Simulation summary

crystal; space group; theory; result
MoTiHfO7; P2_1/m, monoclinic; G₀W₀@r2SCAN; calculated G₀W₀ gap 3.91 eV
NaBa8Cu3As7O32S; Pm, monoclinic; r2SCAN+U; "elastic shear modulus 20 GPa; Young's modulus 52 GPa"
Ti8Mg7LiO24; R3, rhombohedral; r2SCAN+U; formation energy from the elements -3.15 eV/atom
Ga2S3; P-4m2, tetragonal; HSEsol; net magnetization 0.00 μB per atom
Pt8Sc; I4/mmm, tetragonal; DFT-r2SCAN; bulk elastic modulus 246 GPa
Pb6Cu6Nb9O; Immm, orthorhombic; r2SCAN+U; "elastic shear modulus 21 GPa; Young's modulus 58 GPa"
ScInNH2S2Cl; P2_1/m, monoclinic; HSE06+D3; net magnetization 0.00 μB per atom
MoSnTiO7; P2_1/m, monoclinic; r2SCAN+rVV10; formation energy from the elements -2.36 eV/atom